First-principles data

We ran DFT-r2SCAN on neutral La on the Sc site (site 2 of 2) in LaYSc6 (space group P-6m2, No. 187) (24-atom supercell) and found that its average outward relaxation of the first-neighbor shell around the defect is 0.052 Å and its maximum atomic displacement in the host lattice is 0.088 Å.
We ran MACE-MPA-0 (machine-learned potential) on Cu substituting for Fe in FePt2Ni (space group P4/mmm, No. 123) (1 in every 8 substituted) and found that its ΔE_sub is 0.26 eV.